r²SCAN run on amorphous InGaZnO4, O atom (bonded to 1 In, 1 Ga and 2 Zn; 3.16 Å from the defect) at an O vacancy holding one H (charge +1; as H on metal; the missing O was bonded to 1 In and 2 Zn; nearest metals Zn at 2.0 Å, In at 2.1 Å, Zn at 2.3 Å, Ga at 2.8 Å and Ga at 3.0 Å) (remark: not checked against measurements; a learned potential made the glass; without the cell's charged background, about 0.2 eV higher per unit of positive charge; with the core hole its sign may differ) finished: O 1s binding energy shift in the initial-state approximation, relative to the O mean in the pristine film = 0.79 eV, initial-state chemical shift of the O 1s XPS binding energy from the same atom's defect-free value = 0.26 eV
r²SCAN run on Ga2O3 in the amorphous phase, O atom (bonded to 3 Ga; 2.72 Å from the defect) at an O vacancy (charge 0; the missing O was bonded to 3 Ga; nearest metals Ga at 1.1 Å, Ga at 1.7 Å, Ga at 2.6 Å, Ga at 3.1 Å and Ga at 3.5 Å) (remark: not checked against measurements; a learned potential made the glass; with the core hole its sign may differ) finished: O 1s binding energy shift in the initial-state approximation, relative to the O mean in the pristine film = 0.44 eV, initial-state chemical shift of the O 1s XPS binding energy from the same atom's defect-free value = 0.24 eV